SiO2 (amorphous, 4.1 surface OH per nm²), C atom (in C6H18N3Sn; bonded to 3 H and N; one of 6 alike) of the adsorbed product of the step O-H* + Sn(NMe2)4 → O-Sn(NMe2)3* + HNMe2, coverage 0.69 per nm² by r2SCAN ΔSCF on r2SCAN+rVV10 geometries (remark: not checked against measurements; one small patch, and a learned potential made the glass; the surface is metastable, as it has a lower form; the product may have lower forms) => C 1s XPS peak shift in binding energy, referenced to the C site bonded to 3 H and N in the gas-phase TDMASn precursor 0.44 eV, C 1s XPS binding energy shift due to initial-state effects, relative to C attached to 3 H and N in tetrakis(dimethylamino)tin (TDMASn) vapor 0.93 eV, screening part of the carbon 1s chemical shift, ref. C bound to 3 H and N in gaseous TDMASn -0.49 eV